1. MoAl<sub>12</sub> (Im-3): r2SCAN atomic volume 16 A^3/atom
2. CdS (cadmium monosulfide) (P6<sub>3</sub>mc): r2SCAN + spin-orbit coupling intrinsic Seebeck coefficient along the a axis at 900 K -659 μV/K, undoped thermopower at 900 K with ∇T along c -720 μV/K